Simulation summary

GGA-PBEsol run on NiAs-type AlAs (space group P63/mmc), biaxially strained by +2% in the (0001) plane, cell otherwise fixed finished: electronic density of states near the Fermi level (within about 0.2 eV) = 0.200 states/eV per atom, Fermi velocity averaged over the Fermi surface = 6.956 10⁵ m/s, strain energy = 8.208 meV atom⁻¹, mean in-plane stress σ∥ (positive = tensile) = 3.611 GPa
r²SCAN+D3(BJ) run on VClBr3 (space group Pmn21), at p = 1.5 GPa finished: d_max from Cl to its first coordination shell = 2.134 Å, ΔV/V0 = -11.12 %
WC run on Nb2SiC (space group P63/mmc), +1% equibiaxial strain in (0001) finished: electronic density of states near the Fermi level (within about 0.2 eV) = 0.346 states/eV per atom
HSE06+D3 run on C12H12N2O2 (space group P-1), at p = 3 GPa finished: calculated density = 1.631 g cm⁻³, average nearest-neighbor distance = 1.142 Å, d_avg (O site to first-shell neighbours) = 1.242 Å
RPA@r²SCAN run on CBrN (space group I4mm) finished: ΔHf = 0.5 eV/atom; vs experiment: CBrN (Pmmn): formation enthalpy = 33.58 kcal/mol (298 K)
HSE03 run on CoCrCl6 (space group R-3) finished: largest single-site spin moment (m_max) = 2.845 μB
PET-OMat-S (machine-learned potential) run on ScAgSn2Se4 (space group P-1), P-1 order finished: transverse sound velocity vt of the polycrystalline aggregate = 1.594 km s⁻¹, Debye temperature from elastic wave velocities = 181.4 K
PET-MAD-S 1.6 (machine-learned potential) run on Ca3MgMo4O16 (space group C2), sheared by +1.5% between the [001] and [010] axes finished: strain energy = -0.417 meV atom⁻¹, shear stress σs = -0.500 GPa